DFT results

ordered Ga0.5Al0.5P0.5Sb0.5 (I212121), +1.8% shear, axes [100] and [001] by GGA-PBE -> electron effective mass m* 0.09 mₑ
LaYO3 (P3m1), -1.5% uniaxial strain along [1-100] by GGA-PBE (remark: doubtful: the k-points may have missed a band edge, or a crossing of bands) -> electron effective mass m* 1.09 mₑ
Ga3PAs2 (Cc), +2.25% biaxial strain in the (010) plane by GGA-PBEsol -> electron effective mass m* 0.04 mₑ
BaSr2Cl6 (P-6), biaxially strained by -4.5% in the (0001) plane, cell otherwise fixed by GGA-PBEsol -> electron effective mass m* 0.55 mₑ
GeC (P3m1), biaxially strained by -4.5% in the (0001) plane, cell otherwise fixed by r²SCAN -> electron effective mass m* 0.62 mₑ
YLuO3 (P-3m1), lattice parameters set to LaLuO3 values by RPBE (remark: doubtful) -> electron effective mass m* 0.42 mₑ
GeSi2 (Cm) by mBJ (remark: doubtful) -> electron effective mass m* 0.32 mₑ
ordered Al1.5Ga0.5O3 (Cm), biaxial ε_∥ = -1.5%, (010) plane by GGA-PBEsol -> electron effective mass m* 0.35 mₑ